DFT results

Formula  Space group  System  Theory  Remark  Result
Si₉C₇  No. 160  at 1 GPa  BEEF-vdW  doubtful  near-Fermi-level density of states (DOS, window half-width ≈ 0.4 eV) 0.233 states/eV per atom
Cr₃NbTi₂N₆  No. 156  -  r²SCAN  -  near-Fermi-level density of states (DOS, window half-width ≈ 0.4 eV) 0.265 states/eV per atom; spin polarization near the Fermi level -23.58 %; highest spin moment of any atom 2.361 μB